[r²SCAN+rVV10] (101)-oriented alpha-cristobalite SiO2 with a silanol number of 4.9 OH/nm2 (all single silanols), reaction O-H* + Ta(NtBu)(NMe2)3 → O-Ta(NtBu)(NMe2)2* + HNMe2 (first ligand exchange), lateral cell size 1.63 nm² (remark: charges from the smooth valence density): effective Bader charge at the TS geometry of the O atom taking part in the reaction = -1.51 e, effective Bader charge at the TS geometry of the H atom taking part in the reaction = 0.58 e, effective Bader charge at the TS geometry of the Ta atom taking part in the reaction = 2.41 e, effective Bader charge at the TS geometry of the N atom taking part in the reaction = -1.27 e
[r²SCAN+rVV10] fluorinated bixbyite Y2O3(111), with 9.3 F per nm², etch step *YF3 + HF(g) → *YF3-F + H (on 1 O), where F is shared with Y (HF splitting its H-F bond), 1.94 nm² slab model (remark: the surface has many forms, and lower ones may exist; charges from the smooth valence density): atoms-in-molecules charge on the reacting oxygen atom in the transition structure = -1.45 e, atoms-in-molecules charge on the reacting yttrium atom in the transition structure = 2.30 e, atoms-in-molecules charge on the reacting fluorine atom in the transition structure = -0.81 e, atoms-in-molecules charge on the reacting hydrogen atom in the transition structure = 0.75 e
[r²SCAN+rVV10] amorphous HfO2 surface with 6.7 OH nm⁻², etch step *Hf + *OH + HCl(g) → *Hf-Cl + H2O(g) (HCl turning OH into H2O), A = 1.19 nm² per surface cell (remark: one patch of a glass that a learned potential made; the saddle covers only a later part of the step): q_TS(O) of the reacting atom (Bader) = -1.28 e, q_TS(Cl) of the reacting atom (Bader) = -0.73 e, q_TS(H) of the reacting atom (Bader) = 0.60 e
[r²SCAN+rVV10] fluorinated β-Ga2O3(010), with 2.9 terminal F and 8.7 bridging F per nm², etch step HCl(g) → Cl (on 1 Ga) + H (on 1 O) (HCl splitting its H-Cl bond, starting over Ga and O), 1.37 nm² cell (remark: the surface is metastable, as it has a lower form; charges from the smooth valence density): atoms-in-molecules charge on the reacting oxygen atom in the transition structure = -1.25 e, atoms-in-molecules charge on the reacting gallium atom in the transition structure = 2.06 e, atoms-in-molecules charge on the reacting chlorine atom in the transition structure = -0.45 e, atoms-in-molecules charge on the reacting hydrogen atom in the transition structure = 0.47 e
[r²SCAN+rVV10] hydroxylated α-Al2O3(0001), with 15.3 bridging OH per nm², reaction O-H* + (O)2AlMe* → (O)3Al* + CH4 (later ligand exchange; following O-H* + AlMe3 → O-AlMe2* + CH4 and then O-H* + O-AlMe2* → (O)2AlMe* + CH4; the grafted Al is bonded to two O and one OH of the surface), 1.37 nm² cell: Bader atomic charge Q(O) of the reacting atom in the transition-state structure = -1.58 e, Bader atomic charge Q(H) of the reacting atom in the transition-state structure = 0.46 e, Bader atomic charge Q(Al) of the reacting atom in the transition-state structure = 2.55 e, Bader atomic charge Q(C) of the reacting atom in the transition-state structure = -0.61 e
[r²SCAN+rVV10] a-InGaZnO4 at a surface coverage of 6.9 OH/nm², reaction O-H* + Sn(iPr)(NMe2)3 → O-Sn(iPr)(NMe2)2* + HNMe2 (first ligand exchange), lateral cell size 1.16 nm² (remark: one patch of a glass that a learned potential made; charges from the smooth valence density): effective Bader charge at the TS geometry of the O atom taking part in the reaction = -1.31 e, effective Bader charge at the TS geometry of the H atom taking part in the reaction = 0.60 e, effective Bader charge at the TS geometry of the Sn atom taking part in the reaction = 1.98 e, effective Bader charge at the TS geometry of the N atom taking part in the reaction = -1.24 e